Calculated properties

Within PET-OMat-S (machine-learned potential), Au4Si (space group I-42m, #121) (remark: without LO-TO splitting) is found to have a maximum zone-center phonon frequency (no LO-TO splitting) of 298 1/cm.
Within HSE06 hybrid DFT, InAl6P7 (space group Imm2, #44) is found to have a calculated lowest direct bandgap of 2.031 eV and a hole effective mass m_h* harmonically averaged over directions of 0.435 m_e.
Gd3InO (space group P-4m2) was studied in r2SCAN meta-GGA, where its bulk modulus B_0 equals 82 GPa.
4H-tin disulfide (space group P63mc, #186) (at 1.5 GPa) was studied in r2SCAN+rVV10, where its V/N equals 22.1 Å³/atom.
SrAg2S2 (space group P-3m1) was studied in DFT-LDA, where its bulk modulus B_0 equals 74 GPa.
HfZr3CN2 (space group Imm2, #44) was studied in MACE-MPA-0 (machine-learned potential) (remark: without LO-TO splitting), where its maximum zone-center phonon frequency (no LO-TO splitting) equals 485 1/cm.
AlGa2PBi2 (space group I-4m2, #119) was studied in DFT-LDA (remark: doubtful: it includes the strain energy of another functional's geometry), where its ΔH_f equals -0.01 eV atom⁻¹.
InGaS2Se (space group Cmc21) was studied in rVV10, where its lowest zone-center optical phonon frequency (negative if imaginary) equals 36.40 1/cm.
Within HISS, Co3Ni (space group Pm-3m, #221) (at 1.5 GPa) is found to have a density of states within about 0.2 eV of the Fermi energy of 0.365 states/eV per atom, a spin polarization around the Fermi energy of -50.14 % and a highest spin moment of any atom of 2.224 Bohr magnetons.
Within rVV10, GeSbS3 (space group R3m) is found to have a bulk modulus B_0 of 41 GPa.
Sc2InGaN4 (space group R3m, #160) (+0.8% uniaxial strain along [0001]) was studied in SCAN+rVV10, where its calculated lowest direct bandgap equals 1.757 eV.
NaIn2GaI4 (space group P2/m) (-1.5% uniaxial strain along [001]) was studied in TM (remark: doubtful: the differences between the cells may be largely numerical noise or rounding), where its calculated band-gap energy equals 1.13 eV.